DFT results

Calculations on Cd1 In1 Sc2 (C2/m) with PET-OMat-S (machine-learned potential) yield a highest zone-centre vibration of the computed cell of 234.3 cm⁻¹.

Calculations on In1 Ni1 Se2 (P6̄m2) with hybrid DFT (HSE06) yield a highest zone-centre vibration of the computed cell of 230.6 cm⁻¹.

Calculations on Cd2 Cs2 Li2 Se1 Te3 (C2) with hybrid DFT (HSE06) yield a highest zone-centre vibration of the computed cell of 301.5 cm⁻¹ and an energy of mixing from CsLiCdTe2 and CsLiCdSe2 in the I-4m2 structure of 6.156 meV/atom.

With DFT-PBEsol, we obtain for Br1 Cs1 H1 Rb1 (R3m) a highest zone-centre vibration of the computed cell of 521.7 cm⁻¹.